Crystal	System	Functional	Remark	Result
gaseous MnCp(CO)2(NCMe)	name: (acetonitrile)dicarbonyl(cyclopentadienyl)manganese	binary-encounter-Bethe (BEB) theory on Hartree-Fock orbitals with an ωB97M-V threshold	not checked against measurements	maximum total EI cross section 25.8 Å²; electron energy at the ionization cross section maximum 86 eV
gaseous Sr(OH)	name: hydroxostrontium	binary-encounter-Bethe (BEB) theory on Hartree-Fock orbitals with an ωB97M-V threshold	this method missed its lab check	maximum total EI cross section 7.40 Å²
gaseous YH2	name: yttrium dihydride	binary-encounter-Bethe (BEB) theory on G0W0 levels//ωB97X-D3(BJ)	not checked against measurements	maximum total EI cross section 7.43 Å²; electron energy at the ionization cross section maximum 48 eV
gaseous TiCl3(O2CH)	name: trichloro(formato)titanium	binary-encounter-Bethe (BEB) theory on G0W0 levels//ωB97X-D3(BJ)	not checked against measurements	maximum total EI cross section 18.0 Å²; electron energy at the ionization cross section maximum 78 eV
gaseous GaMe	name: methylgallium	binary-encounter-Bethe (BEB) theory on Hartree-Fock orbitals with an ωB97M-V threshold	this method missed its lab check	maximum total EI cross section 6.77 Å²
gaseous AlCl2(NSi2H6)	name: dichloro(disilylamido)aluminium	binary-encounter-Bethe (BEB) theory on G0W0 levels//ωB97X-D3(BJ)	this method missed its lab check	maximum total EI cross section 19.7 Å²
gaseous GeMe2Br	name: bromodimethylgermanium	binary-encounter-Bethe (BEB) theory on G0W0 levels//ωB97X-D3(BJ)	this method missed its lab check	maximum total EI cross section 14.8 Å²
gaseous AuMe(CO)	name: carbonyl(methyl)gold	binary-encounter-Bethe (BEB) theory on G0W0 levels//ωB97X-D3(BJ)	not checked against measurements	maximum total EI cross section 12.8 Å²; electron energy at the ionization cross section maximum 79 eV